DFT results

crystal & space group & system & functional & remark & result & lab value \\
\hline
intermetallic Au3Pd2 & I4/mmm & - & PET-OMAD-S (machine-learned potential) & - & G_VRH 36.83 GPa; isotropic Young's modulus in the Voigt–Reuss–Hill (VRH) scheme 103.2 GPa; elastic modulus C11 213.4 GPa; elastic modulus C12 139.3 GPa; elastic modulus C13 168.6 GPa; elastic modulus C33 198.4 GPa & - \\
La3Y3Bi3TeSe2 & Cm & - & GGA-PBEsol & - & formation enthalpy -1.39 eV/atom & - \\
tin carbide Sn3C & P-3m1 & - & HSE12s & - & mean density of states in a window of roughly ±0.2 eV centred on E_F 0.319 states/eV per atom & - \\
magnesium zinc oxide Mg3ZnO4 & P4/mmm & -1.5% strain applied along the [100] axis & TM & - & volume 9.4 Å³/atom & - \\
intermetallic Ir3Zn & P4/mmm & - & r²SCAN & - & resistivity–mean free path product in the basal plane 6.252 10⁻¹⁶ Ω m²; (ρλ)_c 9.309 10⁻¹⁶ Ω m² & - \\
Cd4STe3 & I-42m & - & rMS-RPBEl & - & volume 33.1 Å³/atom & - \\
α-quartz silicon dioxide & - & - & GGA-PBEsol & doubtful & polycrystalline Poisson's ratio ν (Hill average) 0.038 & Poisson's ratio = 0.077 (quartz, single crystal, isotropic average) \\
Ca4Sn2SeS7 & Pm & - & SCAN+rVV10 & doubtful: it includes the strain energy of another functional's geometry & formation enthalpy -1.62 eV/atom & - \\
intermetallic HfMo & Cmme & - & rSCAN & - & mean density of states in a window of roughly ±0.2 eV centred on E_F 0.984 states/eV per atom; Fermi velocity averaged over the Fermi surface 3.929 10⁵ m/s & - \\
Mg3Mn3Se4Te2 & P3m1 & +2% biaxial strain in the (0001) plane & CHGNet 0.3.0+D3(BJ) (machine-learned potential) & not the ground state & ΔE vs. the undeformed cell 2.084 meV atom⁻¹; direction-averaged in-plane stress σ_ip (positive for tension) 0.565 GPa & - \\
scandium aluminum nitride ScAlN2 & P-4m2 & (001) plane strained biaxially by -1% & LC-ωPBE & - & computed band gap 8.54 eV & - \\
intermetallic Rh4CuAl5 & P-6m2 & - & r²SCAN & - & crystal density 7.295 g/cm³; ⟨d_NN⟩ 2.543 angstrom; lattice parameter along the a axis 2.881 angstrom; cell parameter along the c axis 19.32 angstrom; mean bond length between the Rh site and its 12 nearest neighbours 2.711 angstrom & - \\
SbNS2F6 & C2/m & - & HSE06+D3(BJ) & - & volume 17.0 Å³/atom & - \\
barium bismuth aluminum oxide BaBi2Al2O7 & R32 & (0001) plane strained biaxially by +1.5% & GGA-PBEsol & - & volume 17.9 Å³/atom & - \\
intermetallic ZrAl2Ga & I4/mmm & lattice parameters set to ZrAl2Si values & r²SCAN & - & ⟨d_NN⟩ 2.715 angstrom; mean bond length between the Ga site and its 12 nearest neighbours 2.881 angstrom & - \\
Sr4Sb2O & I4mm & - & HSE & - & lattice parameter along the a axis 4.964 angstrom; cell parameter along the c axis 17.40 angstrom; crystal density 4.725 g/cm³; ⟨d_NN⟩ 2.867 angstrom & - \\